First-principles data

RPBE at r2SCAN's lattice run on α-quartz SiO2 in P3221, C on O's site, charge 0, C1 symmetry finished: mean C–Si distance (defect C to 2 Si neighbours) = 1.796 Å